The band of the torsion of OH bonded to Si (one mode per cell) at the reacting site after the step O-H* + HfCp(NMe2)3 → O-Hf(C5H5)(NMe2)2* + HNMe2 on α-cristobalite SiO2(101) with 4.9 single silanols per nm² (1.6 nm² cell) was studied in r2SCAN+rVV10 (remark: such values missed their lab check in r2SCAN+rVV10; the product may have lower forms), where its harmonic wavenumber equals 1021 cm⁻¹ and its harmonic frequency of the deuterated isotopologue (D replacing H) equals 728 cm⁻¹.

A pair made of C substituting for Si and a N vacancy defect in beta-Si3N4 (space group P6_3/m) (charge +3, Cs symmetry, local vibrational mode: the highest of 2, mainly a stretch of N-C) was studied in RPBE at r2SCAN's lattice, where its harmonic wavenumber equals 1288 cm⁻¹.

The band of the bend of GeH bonded to Ge and two Si (2 modes per cell) at the reacting site after the step SiH4(g) → SiH3* + H* (at the two atoms of one dimer (bare Ge and bare Ge)) on otherwise H-passivated Si(001)-(2×1) surface (in-plane cell area of 2.4 nm²) was studied in r2SCAN+rVV10 (remark: the product may have lower forms), where its intensity-weighted band centre (harmonic) equals 569 cm⁻¹ and its harmonic frequency of the deuterated isotopologue (D replacing H) equals 406 cm⁻¹.

H at an interstitial site in wurtzite AlN (space group P6_3mc) (charge -1, C3v symmetry, local vibrational mode: the 2nd highest of 2) was studied in HSE06 at r2SCAN's lattice, where its harmonic wavenumber equals 1373 cm⁻¹.

The band of the C-N stretch of NH bonded to C and Hf (mixed with the bend of CH bonded to two C; one mode per cell) at the reacting site after the step OH* + aniline → NHPh* + H2O on hydroxylated monoclinic HfO2(-111) slab carrying 2.3 bridging and 2.3 terminal OH groups per square nanometer (in-plane cell area of 1.3 nm²) was studied in rev-vdW-DF2 (remark: such values missed their lab check in r2SCAN+rVV10; the product may have lower forms), where its harmonic wavenumber equals 1242 cm⁻¹.

Within r2SCAN+rVV10, the band of the antisymmetric C-H stretch of CH3 bonded to N (the lower in wavenumber of 2 such; 2 modes per cell) at the reacting site after the step O-H* + SiMe2(NMe2)2 → O-SiMe2(NMe2)* + HNMe2 on hydroxylated α-Al2O3(0001), with 15.3 bridging OH per nm² (1.4 nm² cell) (remark: such values missed their lab check in r2SCAN+rVV10; the product may have lower forms) is found to have an intensity-weighted band centre (harmonic) of 2991 cm⁻¹, an anharmonic wavenumber estimated from a Morse potential of 2856 cm⁻¹ and a harmonic frequency of the deuterated isotopologue (D replacing H) of 2214 cm⁻¹.

B at an interstitial site in 4H-SiC (4H polytype, charge +1, C3v symmetry, local vibrational mode: the 2nd highest of 2, mostly of atoms other than the defect's B, in a phonon gap) was studied in PBEsol at r2SCAN's lattice (remark: its lab check passed, but had no case like this), where its harmonic wavenumber equals 649 cm⁻¹.